Simulation summary

[DD-PBE0 on HSE06 geometries] corundum (Al2O3), C(Al)–Mg(Al) complex, charge -1, spin 1/2, about C1 symmetry, nucleus: Al with 6 O at 1.83 to 2.08 Å, 3.14 Å from the atom with the most spin (remark: the isotropic part lacks core polarization): ²⁷Al Fermi contact coupling A_iso = 13.3 MHz, ²⁷Al anisotropic hyperfine constant b (A∥ = a + 2b) = 1.41 MHz
[r²SCAN] hexagonal Ru [P6_3/mmc, #194], C-H interstitial pair, 96-site supercell, 2.74 Å apart, sharing 2 host neighbours, C beside 6 Ru, H beside 6 Ru (remark: not checked against measurements): binding energy (positive for attraction) = -0.060 eV
[r²SCAN] amorphous InGaZnO_x (In/Ga/Zn molar ratio 1/2/1), In atom (bonded to 6 O; to 5 O without the defect; 3.92 Å from the defect) at an O vacancy with one H 2.3 Å away (charge -1; as H on metal; the missing O was bonded to 1 In, 2 Ga and 1 Zn; the metals nearest to the vacant site are Ga at 1.6 Å, In at 1.7 Å, Ga at 2.5 Å, Zn at 2.6 Å and In at 3.7 Å) (remark: such values missed their lab check, which had only other elements; a learned potential made the glass; metals trap two of the electrons, and in HSE06 such forms are almost never as stable as charge +1): ¹¹⁵In quadrupolar coupling constant C_Q = 300 MHz, asymmetry parameter η of the electric field gradient tensor = 0.54
[RPBE//rev-vdW-DF2] reaction TiCl4* → TiCl3* + Cl* on Al-terminated γ-TiAl(110) precovered with 8.8 Cl per nm², 1.37 nm² cell (remark: the surface itself rearranges; the layer has a lower arrangement that the search missed; the layer rearranges into a higher form than its reference, and a lower one may exist; the search may have missed a lower arrangement of the layer; may include a further rebuilding of the surface; the layer is metastable; only an estimate, as no saddle converged; the reactant is unbound in this method, so this means little): intrinsic activation energy of the surface step, from the adsorbed reactant = 3.95 eV